DFT results

bare (100) face of TiN, surface Ti atom (bonded to 5 N, and to Si of the adsorbate; level with the adsorbate-free surface's top heavy atom) beside reacted SiH2Cl2 (split into ClH2Si (on Ti) and Cl (on Ti)), coverage = 0.86/nm2 by r2SCAN+rVV10 (remark: other products may be lower) => Ti-N bond length (min) 2.11 Å, longest Ti–N bond 2.14 Å, r(Ti_surf–Si_ads) 2.63 Å